Calculations on the reaction between surface-bound AlF and H that leaves Al and HF adsorbed on the (110) plane of molybdenum with harmonic transition-state theory on rev-vdW-DF2 (remark: this method missed its lab check on barriers) yield a log10(k_f/s⁻¹) at 200 °C, per site at unit coverages of -12.5, a log10(k_f/s⁻¹) at 300 °C, per site at unit coverages of -7.9, a log10(k_f/s⁻¹) at 400 °C, per site at unit coverages of -4.6 and a log10 of the reverse rate constant in s⁻¹ at 300 °C, per site at unit coverages of 12.3.

Calculations on the reaction Ru(chd)(CO)2* → Ru(chd)(CO)* + CO* on Ru(10-11) (chd: 1,3-cyclohexadiene) with harmonic transition-state theory on RPBE//rev-vdW-DF2 (remark: no saddle was found on the path) yield a log10 of the forward rate constant in s⁻¹ at 200 °C of 12.6, a log10 of the forward rate constant in s⁻¹ at 300 °C of 13.0, a log10 of the forward rate constant in s⁻¹ at 400 °C of 13.1 and a log10 of the reverse rate constant in s⁻¹ at 300 °C, per site at unit coverages of 9.5.